Computed values

## bare Mo(110) surface against a hydroxylated ZrO2(-111) surface of the monoclinic phase, with 4.5 bridging OH per nm², initial uptake of MoO2Cl2 after the inhibitor butanal (100 Pa; a layer with a one-molecule gap in each cell wherever it stays), P_prec = 10 Pa
transition-state theory on r2SCAN+rVV10 (no better than guessing on published processes) results
remark: this method missed its lab check on sticking probabilities; first steps on ideal surfaces, not a film's selectivity; this approach missed its lab check on selectivity; uptake on Mo(110) is rough; uptake on ZrO2 is rough
lg of the substrate-to-substrate uptake rate ratio, Mo(110) divided by ZrO2, T = 250 °C: 0.0
lg of the substrate-to-substrate uptake rate ratio, Mo(110) divided by ZrO2, T = 400 °C: 0.0
lg of the substrate-to-substrate uptake rate ratio, Mo(110) divided by ZrO2, T = 550 °C: 0.0